When the barium gallium hydride BaGa2H2 (space group P-3m1, #164) is calculated with DFT-PBEsol (remark: doubtful), the resistivity ρ at 300 K is 35 micro-ohm cm.